Calculated properties

We ran r²SCAN on an orthorhombic Co4Ni(001) slab in Immm (thickness t = 12.2 Å) (remark: doubtful: it includes the strain energy of another functional's geometry) and found that its specific surface energy is 2.70 J/m².